Formula; Case; Theory; WBI(In–O_leaving); IAO charge on the central In atom [e]; IAO charge on the leaving O [e]; In–F Wiberg index for the newly created bond
intermediate in the aqueous HF/H3O⁺ etching of In2O3, modelled as In-O bond cleavage in the InCl2(H2O)-OIn(OH)2(H2O) cluster; "3 further explicit waters, etchant at 1 mol/L, its parts already together, a path on which the metal first binds the new group; at this point: with the bond whole and a new group other than water on the metal"; ωB97M-V/SMD//B3LYP-D4; 0.36; 1.35; -0.90; 0.35